Calculated properties

[r2SCAN meta-GGA] Sr2Rh2Al in Immm: plasma frequency = 4.45 eV, rms Fermi velocity = 6.03 ×10⁵ m/s, resistivity times mean free path = 16.0 ×10⁻¹⁶ Ω m², lowest plasma frequency = 3.26 eV, highest plasma frequency = 5.62 eV, resistivity times mean free path along best axis = 11.0 ×10⁻¹⁶ Ω m²